With rev-vdW-DF2, we obtain for an ordered monolayer of the phosphonic acid C4H11O3P (R-PO(OH)2 → RPO3H* + H*, R = butyl, H* on a surface anion) on pristine (001) facet of monoclinic-phase HfO2 (molecular coverage 2.53 nm⁻², 2 per periodic cell) (remark: this kind of calculation missed its lab check; such changes were mostly too negative; protons moved, so the layer isn't quite the equation's product; includes a rearrangement of the surface) a ΔWF upon coating (vacuum-level offset, band bending not included) of -2.19 eV. Calculations on an ordered monolayer of the carboxylic acid C13H26O2 (R-COOH → RCOO* + ½ H2, R = dodecyl) on unmodified copper (111) (molecular coverage 3.64 nm⁻², 1 per periodic cell) with optB88-vdW on rev-vdW-DF2 geometries (remark: this kind of calculation missed its lab check; such changes were mostly too negative; noisy by about 0.05 eV) yield a work function difference (coated minus uncoated) of -0.90 eV. Calculations on an ordered monolayer of the phosphonic acid C4H11O3P (R-PO(OH)2 → RPO3H* + H*, R = butyl, H* on a surface anion) on clean α-Al2O3(0001) surface (molecular coverage 5.11 nm⁻², 1 per periodic cell) with r2SCAN+rVV10 on rev-vdW-DF2 geometries (remark: this kind of calculation missed its lab check; such changes were mostly too negative; protons moved, so the layer isn't quite the equation's product; includes a rearrangement of the surface) yield a ΔWF upon coating (vacuum-level offset, band bending not included) of -0.04 eV. Calculations on an ordered monolayer of the phosphonic acid C12H27O3P (R-PO(OH)2 → RPO3H* + ½ H2, R = dodecyl) on unmodified molybdenum (110) (molecular coverage 4.77 nm⁻², 1 per periodic cell) with rev-vdW-DF2 (remark: this kind of calculation missed its lab check; such changes were mostly too negative) yield a work function difference (coated minus uncoated) of -2.77 eV.